First-principles data

Task: estimate the r2SCAN result for Cr₂VO₆ [P4₂/mnm].
Answer: magnetization M 0.56 μB/atom

Task: estimate the r2SCAN result for the (110) surface of antiperovskite La3InO [Pm-3m].
Answer: work function Φ 2.70 eV